First-principles data

| formula | system | theory | isotropic ¹⁴N hfcc [MHz] | ¹⁴N anisotropic hyperfine constant b (A∥ = a + 2b) [MHz] | e²Qq/h (¹⁴N) [MHz] | atomic spin population (Voronoi partitioning) [electrons] |
|---|---|---|---|---|---|---|
| 2H-AlN | chromium substitutional on aluminum (CrAl), charge -2, spin 5/2, about C3v symmetry, nucleus: N with 4 Al at 1.88 to 1.90 Å, 3.22 Å from the atom with the most spin | PBEsol on HSE06 geometries | 2.06 | 0.26 | -0.12 | 0.023 |